Computed values

crystal  theory  ΔHf [eV per atom]  lab value
perovskite copper selenite  r2SCAN meta-GGA  -0.77  CuSeO3 (phase not stated): formation enthalpy -386.9 kJ/mol (single crystal, 298.15 K, solution calorimetry)